Simulation summary

At the PBEsol level, LiCe$_2$RuO$_6$ [C2/m, no. 12] shows a density of electronic states g(E) within roughly 0.2 eV on either side of the Fermi level of 0.522 states/eV per atom, a DOS spin polarization near E$_F$ of -84.31 % and a largest on-site spin moment of 0.814 Bohr magnetons. According to BLYP, TiReAs$_2$ [Pmc2$_1$, no. 26] has a density of electronic states g(E) within roughly 0.2 eV on either side of the Fermi level of 0.555 states/eV per atom. At the r2SCAN level, Zr2Co2Li [Immm] (-2% uniaxial strain along [010]) (remark: doubtful: the average over energy may be far from the value at the Fermi level itself, and can even change the other way) shows a density of electronic states g(E) within roughly 0.2 eV on either side of the Fermi level of 0.790 states/eV per atom. At the PBEsol level, Ti$_4$RuAu [P4/mmm, no. 123] shows a density of electronic states g(E) within roughly 0.2 eV on either side of the Fermi level of 0.637 states/eV per atom. At the r2SCAN level, Co3CuNi2 [P3m1] shows a density of electronic states g(E) within roughly 0.2 eV on either side of the Fermi level of 0.831 states/eV per atom, a DOS spin polarization near E$_F$ of -67.55 % and a largest on-site spin moment of 1.869 Bohr magnetons. At the r²SCAN+D3(BJ) level, Cu$_2$V$_2$Se$_3$S$_3$ [Pm, no. 6] (+0.75% uniaxial strain along [001]) shows a density of electronic states g(E) within roughly 0.2 eV on either side of the Fermi level of 0.544 states/eV per atom, an elastic strain energy of 0.199 meV/atom and a uniaxial stress (tension positive) of 0.551 GPa. At the HSE06 level, Ti$_2$WAl$_2$ [C2/m, no. 12] (at 10 GPa) shows a density of electronic states g(E) within roughly 0.2 eV on either side of the Fermi level of 0.456 states/eV per atom. At the r2SCAN level, plutonium monosilicide [F-43m, no. 216] (remark: not the ground state) shows a density of electronic states g(E) within roughly 0.2 eV on either side of the Fermi level of 5.276 states/eV per atom, a mean magnitude of the group velocity on the Fermi surface of 0.735 10⁵ m/s, a DOS spin polarization near E$_F$ of 78.19 %, a largest on-site spin moment of 5.092 Bohr magnetons and an energy relative to the Pnma phase of 1434 meV/atom.